Computed values

With HSE06+TS (on r2SCAN+D4's structures), we obtain for Nb2Ta3O11ClF (space group #1) (scheme: MBD-FI, parts: layers) an exfoliation energy from HSE06 with the Tkatchenko–Scheffler correction of 10.8 meV/Å^2.

With DFT-r2SCAN, we obtain for Mn5Ge4O18 (space group #113) an E_form of -1.9 eV/atom.

With r2SCAN+rVV10, with faces that a learned potential relaxed and DFT didn't, we obtain for CuMgP (space group #62) a formation energy of a 5 nm nanoparticle from MLIP-relaxed slabs (no DFT relaxation) of -0.396 eV/atom.

Calculations on Al20Ga3Nb5Hf2 (space group #65) with DFT-r2SCAN yield a total magnetic moment per atom of 0.0 Bohr magnetons per atom.